| compound | symmetry | case | theory | remark | result |
|---|---|---|---|---|---|
| α-Sr2VO4 | - | potassium substituting for strontium, 1 out of 10 | DFT (PBEsol) | - | density of states within about 0.4 eV of the Fermi energy 0.336 states/eV per atom; spin polarization near E_F 47.46 %; total magnetic moment per cell 2.402 μ_B; largest atomic spin magnetic moment 0.436 μ_B |
| orthorhombic Ba1 Ge2 La1 | #63 | - | HSE06 hybrid DFT | - | ΔE_f -0.79 eV per atom |
| orthorhombic Co1 Nb1 | #51 | - | HSE12s+SOC | doubtful: the cells may be in different spin or electronic states, so their differences needn't come from the stated change | density of states within about 0.4 eV of the Fermi energy 0.652 states/eV per atom |
| rhombohedral Ga8 Mg1 Pd6 (0001) surface | #148 | 10.3 Å slab | r2SCAN meta-GGA | - | calculated energy band gap 0.00 eV |
| CoNi4Cu3 | P3m1 | (11-20) surface, 3.7 Å film | HSE06 hybrid DFT | - | density of states within about 0.2 eV of the Fermi energy 0.186 states/eV per atom; spin polarization near E_F -11.83 %; largest atomic spin magnetic moment 2.244 μ_B |
| RuCo4Ni3 | Pmm2 | - | r2SCAN meta-GGA | doubtful; without LO-TO splitting | ω_max(Γ) 269 1/cm |
| Ta4Mo3 | C2/m | - | r2SCAN meta-GGA | - | volume 16.9 A^3/atom |
| D022 VAl3 | #139 | silicon substituting for vanadium, 1 out of 9 | HSE06 hybrid DFT | - | density of states within about 0.4 eV of the Fermi energy 0.299 states/eV per atom |
| TaVO5 | P4/n | (100) surface, 13.6 Å film | r2SCAN meta-GGA | - | CBM depth below vacuum 5.63 eV |
| monoclinic Pb7 S1 Se4 Te2 | #12 | neutral hydrogen at an interstitial site, cell size N_atoms = 42 | r2SCAN meta-GGA | - | maximum atomic displacement in the host lattice 0.281 Å |
| tetragonal Ge1 Ti1 V1 | #139 | - | r2SCAN+D3(BJ) | - | calculated energy band gap 0.00 eV |
| TaW3Se7Te | P3m1 | Mo substituting for W (site 1 of 3), 16.7% Mo | r2SCAN meta-GGA | doubtful: the cells may be in different spin or electronic states, so their differences needn't come from the stated change | density of states within about 0.4 eV of the Fermi energy 0.191 states/eV per atom |
| GeSi15 | Pmm2 | neutral Si vacancy (site 7 of 11), 32-atom cell, Ge-rich | SevenNet-l3i5 (machine-learned potential) | - | E_f 2.38 eV |
| tetragonal Cl4 Cs2 Mg1 | #139 | - | HSE06 hybrid DFT | - | calculated direct gap E_g,dir 6.345 eV |
| orthorhombic Co3 Ta2 | #43 | - | PET-OMat-S (machine-learned potential) | - | compression modulus 220 GPa |
| tetragonal Ag1 Al3 Mn2 | #123 | neutral silver-on-aluminum antisite (next to 4 Ag, 4 Al and 4 Mn), 24-atom supercell, referenced to the pure elements | r2SCAN+rVV10 | doubtful: it includes the strain energy of another functional's geometry | E_f 0.64 eV |